Simulation summary

Formula & Case & Theory & Remark & Initial-state In 1s core-level shift (CLS) from the mean In binding energy in the defect-free film [eV] & In 1s BE shift (initial state only, same atom, defective minus pristine) [eV] \\
\hline
low-density amorphous InGaZnO$_{4}$ (5.53 g/cm³) & In atom (bonded to 6 O; 3.38 Å from the defect) at an O vacancy holding two H (charge 0; as two H on metals; the missing O was bonded to 1 In and 2 Ga; nearest metals Ga at 1.6 Å, In at 2.2 Å, Ga at 2.5 Å, Zn at 2.9 Å and Ga at 3.6 Å) & r²SCAN & not checked against measurements; a learned potential made the glass; with the core hole its sign may differ & -0.07 & -0.12 \\